First-principles data

[r2SCAN] YAl₂Si₂ (P3̄m1): resistivity rise at 300 K = 0.39 % per K, resistivity at 77 K = 1.9 μΩ cm, resistivity of 8nm wire along best of three axes at 300 K = 20 μΩ cm, current weighted mean free path at 300 K = 12 nm, Drude lifetime at 300 K = 15 fs, electronic thermal conductivity by Wiedemann Franz at 300 K = 49 W/(m K)
[r2SCAN] SrTb₂O₄ (Pnma), T = 300 K: lattice thermal conductivity within one 100 nm grain (a) = 1.9 W/(m K), lattice thermal conductivity within one 100 nm grain (b) = 5.1 W/(m K), lattice thermal conductivity within one 100 nm grain (c) = 1.9 W/(m K)
[r2SCAN] Mg₂OS (Pmmn), T = 300 K: lattice thermal conductivity = 8.8 W/(m K), isotopically pure lattice thermal conductivity = 9.1 W/(m K), lattice thermal conductivity in 100 nm grains = 6.7 W/(m K), lattice thermal diffusivity = 3.6 mm²/s, isochoric heat capacity = 2.44 MJ/(m³ K), heat capacity weighted anharmonic linewidth percent of frequency = 1.7
[r2SCAN+U] BiCoO(PO₄) (P2₁/c), T = 300 K: frequency below which heat is carried in 100 nm grains (50%) = 48 cm-1, frequency below which heat is carried in 100 nm grains (90%) = 227 cm-1
[r2SCAN+U+rVV10] Sr₄Mn₃O₈Cl₂ (I4/mmm): rms displacement at 298 K (Sr, c) = 0.084 Å, rms displacement at 298 K (Sr, perpendicular to c) = 0.073 Å, rms displacement at 298 K (Mn, c) = 0.060 Å, rms displacement at 298 K (Mn, perpendicular to c) = 0.054 Å, rms displacement at 298 K (O, c) = 0.095 Å, rms displacement at 298 K (O, perpendicular to c) = 0.081 Å
[r2SCAN + SOC] SrAl₂Ge₂ (P3̄m1), p-type transport (remark: The undoped crystal's own electrons and holes change the coefficient by 10 μV/K or more up to 10²⁰ per cm³ at 300 K, up to 10²⁰ at 600 K and up to 10²⁰ at 900 K, and the second set's often at heavier doping and lower temperature too. Those values, of which some even have their sign reversed, hang on the overlap, and on giving electrons and holes the same relaxation time. r2SCAN can close a real gap. HSE06 gives these bands no gap): Seebeck coefficient at 600 K (doping 1e+18 per cm³) = -70 μV/K, Seebeck coefficient at 600 K (doping 1e+19 per cm³) = -67 μV/K, Seebeck coefficient at 600 K (doping 1e+20 per cm³) = -22 μV/K, Seebeck coefficient at 600 K (doping 1e+21 per cm³) = 57 μV/K
[HSE06] rock salt terbium phosphide, p-type transport: Seebeck coefficient at 600 K (doping 1e+18 per cm³) = -9 μV/K, Seebeck coefficient at 600 K (doping 1e+19 per cm³) = -9 μV/K, Seebeck coefficient at 600 K (doping 1e+20 per cm³) = -6 μV/K, Seebeck coefficient at 600 K (doping 1e+21 per cm³) = 30 μV/K
[r2SCAN] BaEu₂ZnO₅ (Pnma), T = 300 K: median free path (heat carriers) = 24 nm, median speed (heat carriers) = 2.5 km/s, median lifetime (heat carriers) = 8.8 ps
[HSE06] pyrochlore praseodymium stannate: electronic permittivity = 3.98, refractive index = 1.99, birefringence = 0.000, reflectance below the gap = 0.110, electronic polarisability = 18.1 Å³ per formula unit
[r2SCAN] Cu3InO6 (Cmmm): rms displacement along one axis at 0 K (Cu) = 0.036 Å, rms displacement along one axis at 0 K (In) = 0.036 Å, rms displacement along one axis at 0 K (O) = 0.053 Å
[PBEsol + SOC] Li₂AgPb (F4̄3m): phonon-limited resistivity at 300 K = 16.0 μΩ cm
[r2SCAN] BiHfSbO6 (P-31c): static permittivity = 34.5
[r2SCAN] Ba₂TeO₅ (C2) (remark: without LO-TO splitting): top optical phonon = 726 cm-1
[r2SCAN + SOC] thorium triselenide (P2₁/m) (remark: The undoped crystal's own electrons and holes change the coefficient by 10 μV/K or more up to 10¹⁸ per cm³ at 900 K, and the second set's often at heavier doping and lower temperature too. Those values hang on the gap, and on giving electrons and holes the same relaxation time. r2SCAN usually makes a gap too narrow. HSE06 gives these bands a gap of 2.04 eV): undoped Seebeck coefficient with scattering by density of states (900 K) = -837 μV/K
[r2SCAN] BaSm₂PdO₅ (P4/mbm): electron Frohlich coupling = 4.84, electron polaron binding = 254 meV, mean longitudinal polar phonon = 49 meV
[r2SCAN + SOC] La₂SnS₅ (Pbam), conduction-band electrons (remark: The undoped crystal's own electrons and holes change the coefficient by 10 μV/K or more up to 10¹⁹ per cm³ at 600 K and up to 10¹⁹ at 900 K, and the second set's often at heavier doping and lower temperature too. Those values hang on the gap, and on giving electrons and holes the same relaxation time. r2SCAN usually makes a gap too narrow. HSE06 gives these bands a gap of 0.60 eV): Seebeck coefficient at 300 K (doping 1e+18 per cm³) = -273 μV/K, Seebeck coefficient at 300 K (doping 1e+19 per cm³) = -118 μV/K, Seebeck coefficient at 300 K (doping 1e+20 per cm³) = -40 μV/K
[HSE06 + SOC] vaterite-type yttrium borate (C2/c), conduction-band electrons: Seebeck coefficient at 600 K (doping 1e+18 per cm³) = -734 μV/K, Seebeck coefficient at 600 K (doping 1e+19 per cm³) = -536 μV/K, Seebeck coefficient at 600 K (doping 1e+20 per cm³) = -339 μV/K, Seebeck coefficient at 600 K (doping 1e+21 per cm³) = -153 μV/K
[HSE06 + SOC] Y₂AgAuO₄ (P6̄m2), p-type transport: Seebeck coefficient at 900 K (doping 1e+18 per cm³) = 788 μV/K, Seebeck coefficient at 900 K (doping 1e+19 per cm³) = 590 μV/K, Seebeck coefficient at 900 K (doping 1e+20 per cm³) = 391 μV/K, Seebeck coefficient at 900 K (doping 1e+21 per cm³) = 184 μV/K
[r2SCAN] ditungsten carbide (Pbcn): thermal pressure at 300 K (a) = 6.0 MPa/K, thermal pressure at 300 K (b) = 4.7 MPa/K, thermal pressure at 300 K (c) = 5.3 MPa/K
[r2SCAN] Cs₂Sb₃O(PO₄)₃ (P1̄): isochoric specific heat at 298 K = 0.398 J/(g K)
[r2SCAN+rVV10 and r2SCAN] Nd₂TeS₂ (P3̄m1): strongest infrared line = 246 cm-1, strongest infrared line's intensity = 1352 km/mol, total infrared intensity = 2190 km/mol, highest polar longitudinal frequency = 310 cm-1
[r2SCAN] Ba2PrSbO6 (R-3), at 300 K: lattice thermal conductivity = 1.3 W/(m K), isotopically pure lattice thermal conductivity = 1.3 W/(m K), lattice thermal conductivity in 100 nm grains = 1.3 W/(m K), lattice thermal diffusivity = 0.60 mm²/s, isochoric heat capacity = 2.15 MJ/(m³ K), heat capacity weighted anharmonic linewidth percent of frequency = 4.8
[r2SCAN] BaZrWO6 (P-31c), at 600 K: lattice thermal conductivity = 1.4 W/(m K), isotopically pure lattice thermal conductivity = 1.4 W/(m K), lattice thermal conductivity in 100 nm grains = 1.3 W/(m K), lattice thermal diffusivity = 0.57 mm²/s, isochoric heat capacity = 2.41 MJ/(m³ K), heat capacity weighted anharmonic linewidth percent of frequency = 7.9
[r2SCAN] NaErO₂ (C2/c), T = 600 K: lattice thermal conductivity within one 100 nm grain (a) = 2.0 W/(m K), lattice thermal conductivity within one 100 nm grain (b) = 2.1 W/(m K), lattice thermal conductivity within one 100 nm grain (c) = 2.5 W/(m K)